DFT results

Calculations on Pd₃InSb₂ (space group P2₁/m, No. 11) with r²SCAN yield a ⟨V_Bader⟩(Pd) of 18.8 Å³, a ⟨V_Bader⟩(In) of 18.1 Å³ and a ⟨V_Bader⟩(Sb) of 21.6 Å³.